First-principles data

DFT-r2SCAN predicts that a neutral silicon-on-carbon antisite (Si_C) (next to 2 C) in silicon carbide (No. 38) (48-atom cell) has a calculated widest gap near the Fermi level of 0.549 eV and a calculated gap between filled and empty levels of 0.549 eV. Measurements on undoped SiC (6H, P63mc) find a band gap of 2.86 eV (298 K, indirect).
DFT (LDA) gives In₄Ga₂PAs₅ (No. 6) (remark: doubtful: the k-points may have missed a band edge, or a crossing of bands) a calculated gap between filled and empty levels of 0.047 eV.